r²SCAN predicts that N on O's site in amorphous In-Ga oxide (In:Ga = 3:1) (at an O site originally bonded to Ga at 2.01 Å, In at 2.07 Å, In at 2.08 Å, In at 2.28 Å, Fermi level at the conduction band minimum, against ½N2 and ½O2) (remark: a learned potential made the glass; not checked against measurements, and a related check on crystals missed; one site in one model) has a ΔE_f (charge +1) of 5.02 eV and a ΔE_f (charge -1) of 4.17 eV.
optB88-vdW//rev-vdW-DF2 gives Ta(HCl)(NH2) adsorbed on (10-11)-oriented ε-TaN terminated by nitrogen atoms (remark: the same calculation in rev-vdW-DF2 missed its lab check; some starts fell apart, so it may be short-lived) a formation energy taking Ta(s), HCl(g), NH3(g) and H2(g) as the reference states of -1.24 eV.
rev-vdW-DF2 gives MoCp(NH) adsorbed on Mo/N-terminated β-Mo2N(001) (remark: this method missed its lab check) a formation energy taking Mo(s), CH4(g), NH3(g) and H2(g) as the reference states of 3.71 eV.
RPBE//rev-vdW-DF2 gives CH3CH adsorbed on the Co/Si termination of CoSi(100) (remark: the same calculation in rev-vdW-DF2 missed its lab check) a formation energy w.r.t. CH4(g) + H2(g) of 2.06 eV.
optB88-vdW//rev-vdW-DF2 predicts that SiHN(C(CH3)(NCH3))(CH3) adsorbed on the Ru(10-15) surface (remark: the same calculation in rev-vdW-DF2 missed its lab check; some starts fell apart, so it may be short-lived) has a formation energy referenced to gas-phase CH4, NH3, SiH4 and H2 of 0.15 eV.
r2SCAN+rVV10//rev-vdW-DF2 gives surface-bound CH on (10-11)-oriented hexagonal MoSi2 with silicon termination (remark: the same calculation in rev-vdW-DF2 missed its lab check) a formation energy w.r.t. CH4(g) + H2(g) of 0.98 eV.
optB88-vdW//rev-vdW-DF2 gives CH3CH(CH3)NC(CH3)(O)NCH(CH3)CH3/Cu(111) (remark: the same calculation in rev-vdW-DF2 missed its lab check) a formation energy referenced to gas-phase CH4, NH3, H2O and H2 of 7.73 eV.
r2SCAN+rVV10//rev-vdW-DF2 gives BH adsorbed on Co(0001) (remark: the same calculation in rev-vdW-DF2 missed its lab check) a formation energy w.r.t. BH3(g) + H2(g) of -1.02 eV.